Calculated properties

| crystal | case | method | remark | excess energy of interstitial or interstitialcy Zr over the most favorable Zr state there [eV] |
|---|---|---|---|---|
| zirconium diffusion along the CSL heterointerface of Cu(111) and Al-terminated α-phase Al2O3(0001) | periodic interface cell with 13:4 surface cells, 13.9° between the lattices, Al2O3 strain -4.2% × -4.2% | RPBE | the same calculation in r2SCAN missed its lab check; an idealized interface; metastable, as the host can rebuild around the defect; the cell's two interfaces act on each other across the thin layer | 0.88 |